Computed values

Compound & Case & Theory & Remark & Energy relative to the separated atoms at R = 0.3 Å [eV] & Energy relative to the separated atoms at R = 0.35 Å [eV] & Energy relative to the separated atoms at R = 0.4 Å [eV] & Energy relative to the separated atoms at R = 0.45 Å [eV] & Energy relative to the separated atoms at R = 0.5 Å [eV] & Energy relative to the separated atoms at R = 0.6 Å [eV] \\
\hline
isolated system of one neutral iron atom and one neutral silver atom & lowest state found, referenced to the free atoms & scalar-relativistic MP2 & not checked against measurements & 7853.7 & 5279.1 & 3672.1 & 2637.4 & 1943.5 & 1034.2 \\